Y2Ga3Al3 (Pmmm) by r²SCAN → mean Bader basin volume (Y) 15.3 Å³, mean Bader basin volume (Ga) 21.7 Å³, mean Bader basin volume (Al) 18.9 Å³
Tl2SeOF4 (Cmcm) by r2SCAN+rVV10 → mean Bader basin volume (Tl) 26.9 Å³, mean Bader basin volume (Se) 13.5 Å³, mean Bader basin volume (O) 14.9 Å³, mean Bader basin volume (F) 14.4 Å³